Calculated properties

Crystal	Case	Functional	Remark	Core-level N 1s binding energy (from the vacuum level of the adsorbate-free surface, calibrated to one measured line) [eV]
surface-hydroxylated m-HfO2(-111) (2.3 OH_t and 2.3 OH_br per nm²)	N atom (in C6H17HfN3; bonded to 2 C and Hf) of the adsorbed product of the step O-Hf(NMe2)3* + O → O-Hf(NMe2)2(NMeCH2)* + OH (earlier: Hf(NMe2)4 binds at O-H and loses NMe2 as HNMe2), adsorbed at a surface density of 0.76 × 10¹⁴ per cm²	HSE06 ΔSCF on r2SCAN+rVV10 geometries	its lab check passed, but had no case like this; the product may have lower forms	402.74